{"compound": "Rb2Al2Se3S", "space_group": "P-1", "method": "r2SCAN+rVV10", "magnetic moment per atom [μB per atom]": 0.00}
{"compound": "EuRh3B2", "space_group": "P6/mmm", "method": "r2SCAN", "largest local moment [μB]": 6.74, "μ_0M [T]": 1.01, "absolute value of the spin polarization at E_F [%]": 41, "min(E_non-FM) − E_FM [meV per magnetic atom]": 11, "experimental value": "EuRh3B2 (phase not stated): saturation moment per atom = 0.0933 μB (ground state)"}
{"compound": "TiCrCo2Si2", "space_group": "I-42d", "method": "r2SCAN", "ΔE_f [eV/atom]": -0.42}
{"compound": "LiCuSe", "space_group": "P4/nmm", "method": "r2SCAN", "density ρ [g/cm^3]": 4.99, "formation energy ΔE_cp relative to the most competing phases [meV/atom]": 80, "crystal binding energy relative to isolated atoms [eV/atom]": 3.38}
{"compound": "Ca4Ag4Al", "space_group": "I4/mmm", "method": "PBEsol", "ΔE_f [eV/atom]": -0.29}
{"compound": "ordered SnSe0.5S0.5", "space_group": "Pmc2_1", "method": "PBE", "volume [Å³ per atom]": 27.1}
{"compound": "KCuO", "space_group": "I4/mmm", "method": "r2SCAN", "density ρ [g/cm^3]": 3.36, "formation energy ΔE_cp relative to the most competing phases [meV/atom]": -60, "crystal binding energy relative to isolated atoms [eV/atom]": 3.62, "experimental value": "KCuO (KAgO type, I-4m2): density = 3.32 g/cm³ (X-ray density)"}
{"compound": "Rb2LiScI6", "space_group": "I4/m", "method": "r2SCAN+rVV10", "theoretical E_g [eV]": 2.64}
{"compound": "Cr2V3O6", "space_group": "C2/m", "method": "r2SCAN+U", "largest local moment [μB]": 2.39, "μ_0M [T]": 0.00, "min(E_non-FM) − E_FM [meV per magnetic atom]": -226}
{"compound": "Ra3In2O5Cl2", "space_group": "I4/mmm", "method": "HSE06", "theoretical E_g [eV]": 2.60}
{"compound": "CaRhSi", "space_group": "P4/nmm", "system": "no spin", "method": "r2SCAN", "volume [Å³ per atom]": 19.5}
{"compound": "LiRa2OsO6", "space_group": "Fm-3m", "method": "r2SCAN", "energy cost of O2 loss [eV per molecule]": 4.89, "first-step weight loss due to O2 release [%]": 1.6}
{"compound": "Tm2Pt4CdIn", "space_group": "P4/mmm", "method": "PBE", "compression modulus [GPa]": 126}
{"compound": "Tl3TaS4", "space_group": "I-43m", "method": "HSE06 with spin-orbit coupling", "difference between the direct and fundamental band gaps (HSE06+SOC) [eV]": 0.26, "SOC-induced band gap narrowing (HSE06) [eV]": 0.55}
{"compound": "Co3O4", "space_group": "Cmmm", "method": "r2SCAN+U+rVV10", "magnetic moment per atom [μB per atom]": 0.00}
{"compound": "ZnCoSi2O6", "space_group": "C2/c", "method": "r2SCAN+U", "largest local moment [μB]": 2.62, "μ_0M [T]": 0.00, "min(E_non-FM) − E_FM [meV per magnetic atom]": -1}